Formula & Space group & System & Theory & Remark & Calculated bandgap [eV] & measured \\
\hline
Zn₇Se₆Te & R3m & - & PBEsol & - & 0.38 & - \\
Ta₄GaB & P4/mcc & - & PBEsol & - & 0.00 & - \\
LaTaO₄ (lanthanum orthotantalate) & Pbca & under biaxial strain of +2.4% in the (001) plane & rev-vdW-DF2 & - & 2.98 & - \\
TiNi₂Pt & P4/mmm & - & optB88-vdW & - & 0.00 & - \\
NaPb₂GaO₄ & I-42m & - & HSE12 & - & 1.92 & - \\
Rb2FeF5 & P4/mmm & +3% uniaxial strain along [001] & HSE06 & doubtful: two programs disagree under PBEsol & 4.69 & - \\
alpha-manganese(IV) oxide & - & - & HSE06 & not the ground state & 2.92 & band gap = 1.3 eV (α) \\
LiScSeTe & R3m & - & HSE06 & - & 1.67 & - \\
C₈H₆Te₂ & P2₁/c & 1.5 GPa & HSE06+D3 & - & 2.45 & - \\
In₂Si₂P₃Br₃ & - & atomically thin sheet & N12-SX & - & 2.53 & - \\
Ti₃Fe₄Sn & P4/mmm & - & HSE06 & - & 0.00 & - \\
NiRu₇ & P-6m2 & under biaxial strain of -0.5% in the (10-10) plane & SCAN & - & 0.00 & - \\
Pd₄Ni₃Sn₂ & C2/m & - & HSE06 & - & 0.00 & - \\
Zr₃Ru₃Si₂Ge & P-6 & - & HSE06 & - & 0.00 & - \\
AgInGa5 & P4/mmm & +2.4% biaxial strain in the (110) plane, other dimensions held & HSE06 & - & 0.00 & - \\
GaCl₃ (gallium chloride) & P-1 & 8 GPa & vdW-DF3-opt2 & - & 2.79 & - \\
PbHgSe₂ & I-42d & - & vdW-DF3-opt2 & - & 0.77 & - \\
LaF₃ (lanthanum(III) fluoride) & P6₃/mmc & -1% [0001] uniaxial strain & HSE06 & - & 9.61 & unstrained LaF3 (P-3c1): band gap = 9.7 eV \\
Kr & Im-3m & at 2 GPa & HSE06+D3 & - & 8.83 & Kr (solid, Fm-3m) at ambient pressure: band gap = 11.7 eV (20 K, optical absorption) \\
CdSn₂Se₃ & I4/mmm & - & HSE06 & - & 0.00 & - \\
Fe₃Pt₂Pd₅ & P4/mmm & - & HSE06 & - & 0.00 & - \\
BaMn₂PSb & I4mm & spins antiparallel between neighbouring (110) planes & r2SCAN & - & 0.00 & - \\
trigonal barium silicide & P-3m1 & -0.8% [11-20] uniaxial strain & r2SCAN & - & 0.00 & unstrained BaSi2 (orthorhombic BaSi2 type, Pnma): band gap = 1.3 eV (300 K, indirect) \\
Zn₂CdO₃ & Cmc2₁ & - & HSE06 & - & 1.87 & - \\